We ran LDA on a Sr substitutional on Ba (6-fold site) in Ba₂Ca₂PBiO (space group I4mm) (1 of 10 replaced) (remark: doubtful: it includes the strain energy of another functional's geometry) and found that its substitution energy is -0.1 eV. When Si substituting for Ga in LaGa3 (space group P63/mmc) (1 in 18) is calculated with PET-OMat-S (machine-learned potential), the substitution energy is 0.1 eV. We ran LDA on a P substitutional on Al in rhombohedral BiAlO₃ (space group R3c) (1 of 8 replaced) (remark: doubtful: it includes the strain energy of another functional's geometry) and found that its substitution energy is 7.0 eV. When a W substitutional on Ta in TaMo₂CrN₂ (space group P4mm) (1 of 4 replaced) is calculated with r2SCAN (remark: doubtful: it includes the strain energy of another functional's geometry), the substitution energy is 2.1 eV.